DFT results

Bi2RuAlO6 (R-3, No. 148) / WC / density of states within about 0.2 eV of the Fermi level 0.427 states/eV per atom / spin polarisation near the Fermi level -92.89 % / largest spin moment on one atom 0.567 μB
NbW2C2N (P3m1, No. 156), +1% (0001) biaxial strain / WC / density of states within about 0.2 eV of the Fermi level 0.224 states/eV per atom
IrNi2Au (Pmmm, No. 47), at a pressure of 4.5 GPa / MS2 / density of states within about 0.2 eV of the Fermi level 1.019 states/eV per atom / mean Fermi velocity 3.033 10⁵ m/s / spin polarisation near the Fermi level -6.13 % / largest spin moment on one atom 0.621 μB
TiPtNi2Si4 (Pm, No. 6) / LDA (remark: doubtful: the average over energy may be far from the value at the Fermi level itself, and can even change the other way) / density of states within about 0.2 eV of the Fermi level 0.581 states/eV per atom
Cu6RuPdN2 (P4/mmm, No. 123) / PBE / density of states within about 0.2 eV of the Fermi level 0.494 states/eV per atom / spin polarisation near the Fermi level -66.71 %
B2 ZrRu (Pm-3m, No. 221) / PBEsol / density of states within about 0.2 eV of the Fermi level 0.298 states/eV per atom / mean Fermi velocity 6.329 10⁵ m/s / Drude plasma energy (mean over directions) 4.952 eV / resistivity times mean free path, ρλ (mean over directions) 15.77 10⁻¹⁶ Ω m²
VAlO3 (R32, No. 155), +1.5% equibiaxial strain in (0001), other strain components zero / PBEsol (remark: doubtful: the average over energy may be far from the value at the Fermi level itself, and can even change the other way) / density of states within about 0.2 eV of the Fermi level 0.503 states/eV per atom
cubic perovskite CaPdH3 / r²SCAN / density of states within about 0.2 eV of the Fermi level 0.130 states/eV per atom
TaWCN (R3m, No. 160) / WC / density of states within about 0.2 eV of the Fermi level 0.323 states/eV per atom / mean Fermi velocity 6.714 10⁵ m/s
NaBaIn2GaP4 (P-42m, No. 111), -3% [001] uniaxial strain / PBEsol+D3(BJ) (remark: doubtful) / density of states within about 0.2 eV of the Fermi level 0.055 states/eV per atom
GaBiO2Te (I4mm, No. 107), in the ScBiO2Te lattice / PBE / density of states within about 0.2 eV of the Fermi level 0.261 states/eV per atom
HfZr2Nb2N5 (Cm, No. 8), uniaxial [010] strain of +3%, laterally clamped / PBEsol / density of states within about 0.2 eV of the Fermi level 0.324 states/eV per atom / uniaxial stress, positive in tension 13.69 GPa
HgSiBi2 (P3m1, No. 156) / PBE / density of states within about 0.2 eV of the Fermi level 0.498 states/eV per atom / mean Fermi velocity 4.718 10⁵ m/s
NbMo2S3Se3, freestanding sheet / GFN1-xTB (tight binding) / density of states within about 0.2 eV of the Fermi level 0.731 states/eV per atom
Cd2AsCl (P-6m2) / rev-vdW-DF2 / density of states within about 0.2 eV of the Fermi level 0.291 states/eV per atom / mean Fermi velocity 3.905 10⁵ m/s
TiVO4 (Cmmm, No. 65) / r²SCAN / density of states within about 0.2 eV of the Fermi level 0.445 states/eV per atom / spin polarisation near the Fermi level 100 % / largest spin moment on one atom 1.015 μB
Ba3Al2Si2 (Immm, No. 71), +1.5% (100) biaxial strain / PBE / density of states within about 0.2 eV of the Fermi level 0.442 states/eV per atom / energy relative to the unstrained cell 3.555 meV/atom / mean in-plane stress, positive in tension 1.145 GPa
Ni3Ru2Al3 (Pmm2, No. 25) / revTPSS / density of states within about 0.2 eV of the Fermi level 0.858 states/eV per atom
RuCo7 (Amm2, No. 38), uniaxial [010] strain of +2%, laterally clamped / PBE / density of states within about 0.2 eV of the Fermi level 1.089 states/eV per atom / spin polarisation near the Fermi level -41.80 % / largest spin moment on one atom 1.685 μB / uniaxial stress, positive in tension 7.082 GPa
CuSnAl2S5 (P3m1, No. 156), at a pressure of 4 GPa / rev-vdW-DF2 / density of states within about 0.2 eV of the Fermi level 0.329 states/eV per atom
ruthenium mononitride (RuN) (P-62m, No. 189), in the TaN lattice / r²SCAN / density of states within about 0.2 eV of the Fermi level 0.800 states/eV per atom / spin polarisation near the Fermi level -7.15 % / largest spin moment on one atom 1.150 μB
Mn3Co3Sn2 (P-4m2, No. 115), -2.4% (001) biaxial strain / PBEsol / density of states within about 0.2 eV of the Fermi level 1.163 states/eV per atom / spin polarisation near the Fermi level -38.68 % / largest spin moment on one atom 2.943 μB / energy relative to the unstrained cell 10.47 meV/atom / mean in-plane stress, positive in tension -5.130 GPa
TiCu (P4/nmm, No. 129), -4.5% (001) biaxial strain / LDA / density of states within about 0.2 eV of the Fermi level 0.552 states/eV per atom / mean Fermi velocity 4.411 10⁵ m/s / energy relative to the unstrained cell 29.42 meV/atom / mean in-plane stress, positive in tension -6.839 GPa
AuCu2AsTe4 (P-42m, No. 111) / TPSS / density of states within about 0.2 eV of the Fermi level 0.555 states/eV per atom